Simulation summary

Calculations on CoNiCu (P3m1) with SevenNet-0 (machine-learned potential) yield a formation energy per atom of 0.08 eV per atom.
With SevenNet-0+D3(BJ) (machine-learned potential), we obtain for ZrSc2PbO6 (P4/mmm) a formation energy per atom of -2.62 eV per atom.
With SevenNet-0 (machine-learned potential), we obtain for Ta3Ru8Al (R3m) a formation energy per atom of -0.10 eV per atom.
Calculations on ZnCdMgO3 (P3m1) with MACE-MPA-0 (machine-learned potential) yield a formation energy per atom of -1.77 eV per atom.
Calculations on Pb2ZrSnO6 (Fm-3m) with r2SCAN yield a formation energy per atom of -2.17 eV per atom.
With rSCAN, we obtain for Ta3Nb3C4 (P3m1) (remark: doubtful: it includes the strain energy of another functional's geometry) a formation energy per atom of -0.50 eV per atom.
Calculations on antiperovskite InSc3N with LDA yield a formation energy per atom of -1.37 eV per atom.
Calculations on CrTiN (P3m1) with PET-OMat-S (machine-learned potential) yield a formation energy per atom of -0.87 eV per atom.
With PET-OMAD-S (machine-learned potential), we obtain for LiK5S6 (Amm2) a formation energy per atom of -0.91 eV per atom.
Calculations on CdSiN2 (P3m1) with PBE yield a formation energy per atom of -0.07 eV per atom.
Calculations on MoWN2 (Pmm2) with LDA yield a formation energy per atom of -0.65 eV per atom.
With LDA, we obtain for In2SiF6 (Fm-3m) a formation energy per atom of -2.67 eV per atom.
With rVV10, we obtain for TiSTe (P3m1) a formation energy per atom of -1.04 eV per atom.
Calculations on α-cristobalite GeO2 (P41212) with r2SCAN (remark: doubtful: it includes the strain energy of another functional's geometry) yield a formation energy per atom of -1.73 eV per atom. As measured, GeO2 (hexagonal, P3121) has a formation enthalpy of -537.6 kJ/mol.
Calculations on SiGe (Pmc21) with PBE yield a formation energy per atom of 0.02 eV per atom.
With SevenNet-l3i5 (machine-learned potential), we obtain for Al2AsSb (R3m) a formation energy per atom of -0.31 eV per atom.
With rSCAN, we obtain for In2Sc2YN5 (R3m) (remark: doubtful: it includes the strain energy of another functional's geometry) a formation energy per atom of -1.23 eV per atom.
Calculations on NiCo4Si10 (I4/mmm) with r2SCAN (remark: doubtful: it includes the strain energy of another functional's geometry) yield a formation energy per atom of -0.43 eV per atom.
With r2SCAN, we obtain for Mo3WTe8 (Pm) (remark: doubtful: it includes the strain energy of another functional's geometry) a formation energy per atom of -0.21 eV per atom.
Calculations on rock-salt GaN (Fm-3m) with PBE yield a formation energy per atom of 0.02 eV per atom. Measurements on GaN (P63mc) find a formation enthalpy of -37.7 kcal/mol (standard heat of formation extracted from N2 equilibrium pressure curve, equilibrium N2 pressure).
Calculations on PdCo (P3m1) with PET-OMat-S (machine-learned potential) yield a formation energy per atom of 0.05 eV per atom.
With PET-OMat-S (machine-learned potential), we obtain for PdTh2 (I4/mcm) a formation energy per atom of -0.50 eV per atom.
With PBE+SOC, we obtain for NbHfCN (P3m1) (remark: doubtful: it includes the strain energy of another functional's geometry) a formation energy per atom of -1.04 eV per atom.
Calculations on MgZn2O3 (P3m1) (P3m1 order with 17% unlike pairs) with PBE yield a formation energy per atom of -1.82 eV per atom.